Simulation summary

transition-state theory on rev-vdW-DF2//r2SCAN+rVV10 (no better than guessing on published processes) predicts that the initial uptake of MoCl5 after the inhibitor imidazole (100 Pa; a full layer wherever it stays) on bare Mo(110) versus amorphous Si₃N₄ with surface densities of 4.3 nm⁻² NH₂ and 4.3 nm⁻² NH (precursor at 10 Pa) (remark: this method missed its lab check on sticking probabilities; first steps on ideal surfaces, not a film's selectivity; one patch of a glass that a learned potential made; the slab has a lower form; this approach missed its lab check on selectivity; uptake on Mo(110) may be too high; uptake on Si3N4 is rough) has an orders of magnitude by which uptake on Mo(110) is faster than on Si₃N₄ at 250 °C of 0.0 and an orders of magnitude by which uptake on Mo(110) is faster than on Si₃N₄ at 400 °C of 0.5.